Simulation summary

When the Zn_Al–Hf_Al complex in wurtzite AlN (q = 0) is calculated with r²SCAN (remark: such values missed their lab check, which had only other elements), the initial-state ΔEB(Al 2p), defective minus perfect crystal, for a single atom 3.9 Å from the defect centre (lower signed value of 2 site types there) is -0.20 eV, the initial-state Al 2p core-level shift (CLS, binding-energy scale) from pristine bulk for one atom in the shell 3.9 Å from the defect center, higher in value of the shell's 2 site classes is 0.16 eV, the initial-state EB(defective) − EB(pristine) for Al 2p, averaged over 2 atoms 4.1 Å from the defect center is -0.24 eV, the initial-state EB(defective) − EB(pristine) for Al 2p, averaged over 2 atoms 4.4 Å from the defect center is -0.24 eV and the defect-induced change in the 2p binding energy of one aluminum atom 6.3 Å from the center of the defect (initial-state model, relative to the perfect crystal) is 0.26 eV. We ran r²SCAN on the H_i–Ca_La complex in rhombohedral perovskite LaAlO3 (q = 0) (remark: such values missed their lab check, which had only other elements) and found that its defect-induced change in the 2p binding energy of one aluminum atom 2.7 Å from the center of the defect (initial-state model, relative to the perfect crystal) is 0.23 eV, its defect-induced change in the 2p binding energy of one aluminum atom 2.8 Å from the center of the defect (initial-state model, relative to the perfect crystal) is 0.08 eV and its defect-induced change in the 3d binding energy of one lanthanum atom 3.2 Å from the center of the defect (initial-state model, relative to the perfect crystal) is -0.04 eV.